Simulation summary

According to DFT (r2SCAN), Cu4Ag3 (I4/mmm, no. 139) has a d_NN(Cu–Cu) of 2.46 Å, a Cu–Ag nearest-neighbor distance of 2.69 Å and a d_NN(Ag–Ag) of 2.85 Å.
At the r²SCAN+rVV10 level, LuAgTe2 (P-3m1, no. 164) shows an Ag–Te nearest-neighbor distance of 3.01 Å and a Lu–Te nearest-neighbor distance of 3.02 Å.